Formula, Space group, Method, Result
RbLiBaCl₄, No. 11, r2SCAN+rVV10, average Bader volume of Rb 26.4 Å³; average Bader volume of Li 3.4 Å³; average Bader volume of Ba 27.2 Å³; average Bader volume of Cl 33.6 Å³
BaLaF₅, No. 15, r2SCAN meta-GGA, average Bader volume of Ba 23.8 Å³; average Bader volume of La 17.4 Å³; average Bader volume of F 14.9 Å³
La₅YTe₆, No. 12, r2SCAN+rVV10, average Bader volume of La 24.8 Å³; average Bader volume of Y 17.6 Å³; average Bader volume of Te 42.2 Å³
NaDyPd6O8, Pm-3, r2SCAN meta-GGA, average Bader volume of Na 7.9 Å³; average Bader volume of Dy 12.4 Å³; average Bader volume of Pd 14.5 Å³; average Bader volume of O 10.3 Å³
Sr₂Zn₂As₃, No. 12, r2SCAN meta-GGA, average Bader volume of Sr 19.3 Å³; average Bader volume of Zn 15.9 Å³; average Bader volume of As 32.5 Å³
VW₃Cr₂, No. 123, r2SCAN meta-GGA, average Bader volume of V 9.9 Å³; average Bader volume of W 17.3 Å³; average Bader volume of Cr 10.8 Å³
Zr2TiAuN, P4/mmm, r2SCAN meta-GGA, average Bader volume of Zr 14.1 Å³; average Bader volume of Ti 11.8 Å³; average Bader volume of Au 30.2 Å³; average Bader volume of N 11.9 Å³
RbInBr₆, No. 1, r2SCAN+rVV10, average Bader volume of Rb 30.1 Å³; average Bader volume of In 18.7 Å³; average Bader volume of Br 38.5 Å³
Sn₄SbTeSe₂, No. 10, r2SCAN+rVV10, average Bader volume of Sn 24.3 Å³; average Bader volume of Sb 33.3 Å³; average Bader volume of Te 35.3 Å³; average Bader volume of Se 29.6 Å³
Ni₂Pt₃Au, No. 123, r2SCAN meta-GGA, average Bader volume of Ni 9.7 Å³; average Bader volume of Pt 16.6 Å³; average Bader volume of Au 16.3 Å³
CsTl₂AtF₂, No. 11, r2SCAN+rVV10, average Bader volume of Cs 34.9 Å³; average Bader volume of Tl 31.6 Å³; average Bader volume of At 54.5 Å³; average Bader volume of F 15.6 Å³
LaZnInS3, Pnma, r2SCAN meta-GGA, average Bader volume of La 21.1 Å³; average Bader volume of Zn 12.8 Å³; average Bader volume of In 27.5 Å³; average Bader volume of S 28.1 Å³
Rb₂KAsBr₆, No. 225, r2SCAN+rVV10, average Bader volume of Rb 34.2 Å³; average Bader volume of K 18.8 Å³; average Bader volume of As 15.1 Å³; average Bader volume of Br 42.7 Å³
LiVP₂O₇, No. 4, r2SCAN+U, average Bader volume of Li 3.5 Å³; average Bader volume of V 8.0 Å³; average Bader volume of P 2.8 Å³; average Bader volume of O 15.9 Å³
La₁₁Y₅O₂₄, No. 5, r2SCAN meta-GGA, average Bader volume of La 19.9 Å³; average Bader volume of Y 13.5 Å³; average Bader volume of O 16.9 Å³
AuIrS₂, No. 166, r2SCAN meta-GGA, average Bader volume of Au 26.4 Å³; average Bader volume of Ir 15.7 Å³; average Bader volume of S 17.4 Å³